When the etch step (*O)3Si(CH3) + HF(g) + H2O(g) → (*O)3SiF + CH4(g) + H2O(g) (HF replacing CH3, with H2O as the proton's relay) on α-cristobalite SiO2(101) with 4.9 single silanols per nm² (1.63 nm² cell) is calculated with r2SCAN+rVV10 (remark: not checked against measurements), the co-adsorption energy of both molecules before reaction (negative if bound) is -1.42 eV and the reaction energy (from the separated reactants to the separated products, at the best site found) is -1.51 eV.